DFT results

* Ba3Pd6P3SbAs2 (Cm): PBEsol mean interatomic distance between arsenic and its 5 nearest neighbouring atoms 2.577 angstrom, mean interatomic distance between antimony and its 5 nearest neighbouring atoms 2.703 angstrom